Simulation summary

With r2SCAN meta-GGA, we obtain for Cu4 Hf1 Zn4 (I4/mmm) a hyperbolic spectral bandwidth Δ(ħω) of 0.00 eV and a ⟨ε2^inter⟩ (800–2500 nm) of 39.